Calculated properties

crystal & symmetry & system & method & remark & result \\
\hline
Cl loss from adsorbed Al(CH$_3$)$_2$Cl to give Al(CH$_3$)$_2$* and Cl* on Al/Co-terminated CoAl(110) with 14.3 atoms/nm² of predeposited Al & - & supercell area of 0.91 nm² & r²SCAN+rVV10//rev-vdW-DF2 & the same calculation in rev-vdW-DF2 missed its lab check on clean surfaces' barriers; an adsorbed state may be short-lived; the slab's lower magnetic state isn't used; further bonds break past the saddle; the top lies below the separated reactants or products & reverse activation barrier from the separately adsorbed products -0.04 eV \\
bare (111)-oriented Rh & - & band of the umbrella of CH3 bonded to Al (one mode per cell) at the reacting site before the step Cl* + AlMe2* → AlMe2Cl (earlier: AlMe2Cl monomer dissociates at its bond to Cl), 1.0 nm² surface cell & r²SCAN+rVV10 & not checked against measurements & I$_{IR}$ per cell (E ⊥ surface) 5.4 km/mol \\
initially clean Mo(110) with 14.3 S atoms added per nm² & - & recoil ejection of S from the surface, 6.231 eV primary knock-on atom S in the topmost position, 1 S–Mo bond to the slab, directed along the normal toward vacuum, 0.84 nm² cell, 0 K, one simulation & r²SCAN molecular dynamics & - & sphere-integrated magnetic moment on the S after 8.89 fs 0.00 μ_B; sphere-integrated magnetic moment on the S after 19.31 fs 0.60 μ_B; sphere-integrated magnetic moment on the S after 31.59 fs 0.74 μ_B; sphere-integrated magnetic moment on the S after 45.98 fs 0.84 μ_B; sphere-integrated magnetic moment on the S after 65.74 fs 0.91 μ_B; sphere-integrated magnetic moment on the S after 92.46 fs 0.96 μ_B \\
the gas-phase protolysis Ru(acac)2(CO)2 + N2H4 → Ru(NH2NH)(acac)(CO)2 + Hacac & - & Hacac: acetylacetone (enol), acac: acetylacetonate & r²SCAN-D4//ωB97X-D3(BJ) & the same calculation in ωB97M-V missed its lab check on transition metals' reaction enthalpies & reaction enthalpy ΔH$_r$ (298 K) 58.6 kJ mol⁻¹ \\
titanium aluminide & P4/mmm & free-standing wire, 0.93 nm across and running along [110],, indices of the four-atom cell, 12 atoms per repeat (Al$_6$Ti$_6$), 300 K, axial current, projected onto atomic spheres & r²SCAN & a lower magnetic state may have been missed; magnetic here, unlike the bulk, perhaps spuriously & ballistic conductance fraction at undercoordinated sites 85.0 % \\
7.5 H/nm² adsorbed on the initially bare 4H-SiC (11-20) surface & - & reaction 1/2 H2(g) → H(surface), 1.07 nm² supercell & r²SCAN+rVV10 & this method missed its lab check on metals & coverage-averaged reaction energy, 0 → this coverage -1.29 eV; mean ΔE$_{rxn}$ from 3.7 nm⁻² up to this coverage -1.30 eV \\
the reaction ZrCp2Cl2* + H* → ZrCpCl2* + CpH* on Al-terminated D023-ZrAl3(110) & - & - & r²SCAN+rVV10//rev-vdW-DF2 & the same calculation in rev-vdW-DF2 missed its lab check; a lower path, on which other bonds change too, may exist; only an estimate, as no saddle converged & activation energy E$_a$ (reference: reactants adsorbed separately) 1.73 eV \\
low-density non-crystalline InGaZnO$_4$ (mass density 5.53 g/cm³) & - & O atom (of a hydroxyl; neighbours In at 2.13 Å (which has 6 O), In at 2.13 Å (5 O); H at 0.972 Å; 0.97 Å from the defect) at interstitial H (charge +1; as a hydroxyl; nearest metals In at 2.6 Å, In at 2.7 Å, Zn at 2.8 Å, Zn at 3.0 Å and In at 3.1 Å), broadening width 1 eV, energies corrected to reproduce the experimental peak in ZnO & r²SCAN with half a core hole & such values missed their lab check; a learned potential made the glass & O K-edge onset energy (σ = 0.25 Mb) 533.73 eV; O K-edge XAS centroid (528–548 eV) 539.72 eV; O K-edge XANES peak energy (peak 1 of 2) 535.9 eV; E$_{peak}$ (O K-edge XAS, 2nd of 2 peaks) 538.5 eV \\
adsorbed O$_2$ on Al/Ru-terminated RuAl(110) & - & - & RPBE//rev-vdW-DF2 & the same calculation in rev-vdW-DF2 missed its lab check on binding energies; some starts fell apart, so it may be short-lived & harmonic free energy of adsorption at 10 Pa and 200 °C -0.36 eV; harmonic free energy of adsorption at 10 Pa and 300 °C -0.11 eV; harmonic free energy of adsorption at 10 Pa and 400 °C 0.13 eV \\
tungsten carbide & P-6m2 & isostructural with WC, tensile axis [2-1-10], superposed isotropic pressure held at 8 GPa, remaining stresses relaxed, stress and strain with respect to the hydrostatically compressed crystal & r²SCAN & - & enthalpy change ΔH at a tensile strain of 30% 931.9 meV atom⁻¹ \\
amorphous In-Ga-O with In:Ga = 1:2 & - & O atom (bonded to 3 Ga; 3.70 Å from the defect) at interstitial H (charge -1; as a hydroxyl; nearest metals Ga at 2.4 Å, Ga at 2.6 Å, In at 2.6 Å, Ga at 2.7 Å and In at 3.0 Å) & r²SCAN & such values missed their lab check; a learned potential made the glass; metals trap two of the electrons, and in HSE06 such forms are almost never as stable as charge +1 & C_Q (e²qQ/h) of ¹⁷O 6.12 MHz; asymmetry parameter of the nuclear quadrupole interaction 0.22 \\
amorphous InGaZnO_x (In/Ga/Zn molar ratio 1/1/2) & - & H atom (neighbours Ga at 1.55 Å (which has 3 O), Zn at 2.01 Å (4 O); nearest O at 2.41 and 2.74 Å) at an O vacancy holding one H (charge 0; as H on metal; the missing O was bonded to 2 Ga and 1 Zn; nearest metals Ga at 1.5 Å, Zn at 2.0 Å, In at 3.0 Å, Zn at 3.2 Å and Zn at 3.3 Å) & r²SCAN & a learned potential made the glass; this form is never the stable one in HSE06 & s contribution to the local spin moment in the PAW sphere 0.004 electrons \\
the aqueous cleavage of the Si-O bond of Si(OH)3-OSi(CH3)3 (a cluster model of a silylated oxide or low-k film) by water (helped by H3PO4) & - & 3 further explicit waters, etchant at 1 mol/L, associative path & ωB97M-V/C-PCM//B3LYP-D4 & this method missed its lab check & ΔG(separated reactants → reactant complex) at 25 °C 19.9 kJ mol⁻¹; activation free energy ΔG‡ from the isolated reactants to TS1 at 25 °C (H transfer with formation of the Si-O bond) 95.5 kJ mol⁻¹; ΔG for forming the first intermediate, an adduct, from the separate reactants at 25 °C 82.5 kJ mol⁻¹; Gibbs free energy of TS2 (2 H transfers) relative to the separated reactants at 25 °C 84.7 kJ mol⁻¹; ΔG of the second intermediate vs. separated reactants (adduct, 25 °C) 87.9 kJ mol⁻¹; Gibbs free energy of the product complex relative to the separated reactants at 25 °C 40.6 kJ mol⁻¹ \\
(0001) surface of α-Al$_2$O$_3$, hydroxylated with 15.3 bridging OH per nm² & - & reaction O-H* + As(NMe2)3 → O-As(NMe2)2* + HNMe2 (first ligand exchange), cell area 1.37 nm² & r²SCAN+rVV10 & - & top of the slab's occupied states referenced to vacuum after the step once any gaseous product has left -5.01 eV; slab ε$_{LUMO}$ referenced to the vacuum level (after the step, any evolved gas removed) -0.60 eV; reaction-induced change in the cell's outward surface dipole, with any gaseous byproduct removed, relative to the surface before the step 0.16 e Å \\
Mn at the Σ3(111)[1-10] coherent twin boundary in fcc Ir & - & substitutional at Ir site, 5.21 solute atoms/nm² & LDA + Landauer transport & the same calculation in r2SCAN missed its lab check on pure metals' clean boundaries; what a magnetic solute adds depends strongly on the functional; may not be converged & solute-induced increase in specific grain boundary resistance 0.179 fΩ m²; RA 0.275 fΩ m²; mean probability of electron backscattering at the interface 34.6 %; areal Landauer conductance 1.258 ×10¹⁵ S/m² \\
tungsten substituting for hafnium near the interface of amorphous HfO$_2$ on amorphous SiO$_2$ & - & 0.3 Å from interface 2 in a-HfO$_2$, coordinated by 7 O & HSE06 & one site in one model & net spin magnetic moment in charge state +2 0.00 μ_B; shortest bond distance from the W atom, to a neighbouring O, charge state +2 1.817 angstrom; intrinsic atomic orbital (IAO) partial charge of W in charge state +2 2.08 e \\
amorphous In-Ga-O with In:Ga = 2:1 & - & Ga atom (neighbours O at 1.85, 1.89 and 1.94 Å; H at 1.58 Å; nearest metal In at 3.22 Å; 1.58 Å from the defect) at an O vacancy holding one H (charge +1; as H on metal; the missing O was bonded to 1 In and 2 Ga; nearest metals Ga at 1.9 Å, Ga at 2.5 Å, In at 2.6 Å, In at 2.9 Å and Ga at 3.6 Å) & HSE06 ΔSCF on r²SCAN geometries & not checked against measurements; a learned potential made the glass; without the cell's charged background, about 0.2 eV higher per unit of positive charge & Ga 2p binding energy relative to the average for gallium in the defect-free film 0.12 eV \\
bare (0001)-oriented Ru & - & band of the umbrella of CH3 bonded to Pt (the higher in wavenumber of 2 such; one mode per cell) at the reacting site after the step Pt(MeCp)Me3 → C9H15Pt* + H* (Pt(MeCp)Me3 dissociates at a C-H bond of the ring's methyl), 1.0 nm² surface cell & rev-vdW-DF2 & such values missed their lab check in r2SCAN+rVV10; the product may have lower forms & vibrational frequency in the harmonic approximation 1245 cm^-1 \\
the second intermediate in the aqueous cleavage of the Si-Si bond of Si(OH)3-Si(SiH3)(GeH3)2 (a cluster model of SiGe) by OH⁻ & - & 3 further explicit waters, etchant at 1 mol/L, associative path; at this point: with the bond broken and a new group on the center & ωB97M-V/SMD//B3LYP-D4 & - & intrinsic atomic orbital (IAO) charge on the Si center 1.93 e; IAO charge q(Si) of the leaving atom -0.42 e \\
ordered Ga$_{0.125}$Al$_{0.875}$N & Cm & lead replacing gallium (Pb$_\text{Ga}$), alloy with ordered site occupancies & HSE06 & this method missed its lab check & maximum stable charge state, q$_{max}$ 1 e; q$_{min}$ (lowest stable charge state) -1 e \\
SiO$_2$/Al$_{0.25}$Ga$_{0.75}$N system (polar Al$_{0.25}$Ga$_{0.75}$N orientations) & - & added Si atom (bonded to 3 N at 1.89 to 1.95 Å; 0.5 Å into the Al0.25Ga0.75N from the interface at the metal face (0001) of Al0.25Ga0.75N) at a Ga dangling bond (backed by three N) with Si in place of the Ga (charge 0; 0.5 Å into the Al0.25Ga0.75N from the interface at the metal face (0001) of Al0.25Ga0.75N) in a stack & HSE06 ΔSCF & atoms' shifts narrowly missed their lab check; one small model of the interface; the frozen core made Si's shifts 12% too large in test molecules; includes this model's interface dipole & Si 2p BE shift (reference: mean peak position inside the amorphous SiO$_2$, defect absent) -2.50 eV \\
amorphous In-Ga-Zn oxide (In:Ga:Zn = 3:1:2) & - & O atom (neighbours Ga at 1.92 Å (which has 5 O), Zn at 2.07 Å (4 O), In at 2.12 Å (4 O), Zn at 2.25 Å (5 O); 3.31 Å from the defect) at an O vacancy (charge 0; the missing O was bonded to 3 In; nearest metals In at 1.9 Å, In at 1.9 Å, In at 2.3 Å, Zn at 3.5 Å and Zn at 3.5 Å) & LAK with a full core hole on r²SCAN geometries & such values missed their lab check; a learned potential made the glass & shift in the O K-edge absorption threshold with respect to the same atom without the defect -0.64 eV; O K-edge absorption centroid shift relative to the same atom without the defect 0.06 eV \\
reaction of [Ce(H$_2$O)$_8$]³⁺ with C$_3$H$_6$NO$_2$⁻ in water to give [Ce(C$_3$H$_6$NO$_2$)(H$_2$O)$_7$]²⁺ and H$_2$O & - & ligand, in any protonation state: L-alaninate & LC-ωPBE-D3(BJ)/SMD//B3LYP-D4 with no outer waters & the same calculation in ωB97M-V/SMD missed its lab check; the method's mean absolute error on like measurements is 10.4 log units & log stability constant (log₁₀ K) at 25 °C 10.2 \\
amorphous In-Ga-Zn oxide (In:Ga:Zn = 1:2:1) & - & O atom (of a hydroxyl; neighbours Ga at 1.95 Å (which has 5 O), Zn at 1.97 Å (4 O); H at 0.990 Å; 0.99 Å from the defect) at interstitial H (charge +1; as a hydroxyl; nearest metals Zn at 2.2 Å, Zn at 2.6 Å, Ga at 2.7 Å, Ga at 2.8 Å and In at 2.9 Å) & LAK on r²SCAN geometries & such values missed their lab check; a learned potential made the glass & C_Q (e²qQ/h) of ¹⁷O -6.17 MHz; asymmetry parameter of the nuclear quadrupole interaction 0.59 \\